According to r2SCAN+rVV10, 1L In2S2Se (α-In2Se3 prototype, bottom→top S-In-Se-In-S) (homogeneous polarization reversal with the lattice held fixed) (remark: not checked against measurements) has a ferroelectric switching barrier of 15.68 meV per 5-atom cell.